crystal  space group  system  functional  remark  result
Sc₇Si₂Te₂  Imm2, no. 44  In_Si center, substituted fraction x = 1/6  r2SCAN  -  density of states within about 0.4 eV of the Fermi level 0.903 states/eV per atom
CdSbP  C2  Te substituting for Sb, 1 in 8  r2SCAN  -  lattice constant a 4.868 Å; lattice constant b 11.51 Å; lattice constant c 6.257 Å; mean distance from the doped site to its 4 nearest neighbours 2.896 Å; change in volume per atom 0.754 %
FrRuF₆ (francium ruthenium fluoride)  R3̄m, no. 166  (112̄0) slab, 12.2 Å thick film  HISS  -  theoretical band gap 4.74 eV
LaCrO4  P21/c  N substituting for O (site 1 of 4), 1 in 16  HSE06  -  theoretical gap between filled and empty levels 2.303 eV; net spin moment of the cell 3 μB; largest spin moment on one atom 0.821 μB
La3NTeSe  P21/m  (110) surface, 11.4 Å film  HSE06  doubtful: it includes the strain energy of another functional's geometry  surface energy 0.66 J/m2
Ba-In-Bi compound BaIn₃Bi  -  (100) film, thickness of about 7 Å, with substitution of the outermost In by Pb  r2SCAN  -  work function 3.31 eV
Nb-Pd compound NbPd₂  I4/mmm, no. 139  -  mBEEF  doubtful: it includes the strain energy of another functional's geometry  formation energy -0.45 eV/atom
BaInBi4  F-43m  Mg substituting for In, 1 in 4  rev-vdW-DF2  doubtful: it includes the strain energy of another functional's geometry  substitution energy 0.35 eV